Q: What does r2SCAN+rVV10 give for RbKO [F4̄3m, #216]?
A: The magnetic moment is 0.00 μ_B/atom.

Q: What does isotropic Eliashberg theory in r2SCAN give for PtZnGe [P42/mmc]?
A: The T_c obtained from the isotropic Eliashberg equations with the r²SCAN functional is 3.2 K.

Q: What does DFT-r2SCAN give for AlB2-type niobium diboride?
A: The density ρ is 6.87 g/cm³, the atomization energy per atom is 7.03 eV atom⁻¹ and the density of states at the Fermi level is 0.33 per eV per atom.
In the lab, NbB2 (P6/mmm) shows a density of 6.9 g/cm³ and a cohesive energy of 7.05 eV per atom (hexagonal, atomization energy from thermochemical data at 298 K).

Q: What does an independent-particle absorption spectrum (r2SCAN+rVV10, shifted to HSE06's gap) give for calcium silicon nitride (CaSiN₂) [Pna2₁, #33] (gap: HSE06, wavelength: 589, thickness: 500)?
A: The calculated optical absorption edge minus bandgap is 0.27 eV, the real part of the complex refractive index at 589 nm is 2.11 and the birefringence at a wavelength of 589 nm is 0.019.

Task: estimate the DFT-r2SCAN result for ScPt₂Ga [P6₃/mmc, #194].
Answer: enthalpy of formation -1.11 eV atom⁻¹

Task: estimate the DFT-r2SCAN result for Y₂ON [P6̄m2, #187].
Answer: density ρ 5.16 g/cm³, energy relative to the most stable decomposition products 190 meV per atom and atomization energy per atom 6.39 eV atom⁻¹

Q: What does r2SCAN, of the electrons alone, at long wavelengths give for zinc blende aluminum arsenide?
A: The birefringence magnitude is 0.000 and the index of refraction is 2.860.
Experimentally, it has a refractive index of 2.98 (at 870 nm).

Q: What does vdW-DF3-opt2 give for NaZnP [P4/nmm, #129]?
A: The magnetic moment is 0.00 μ_B/atom.